gallium antimonate (space group P2₁/c) by DFT-r2SCAN -> magnetization M 0.00 μ_B/atom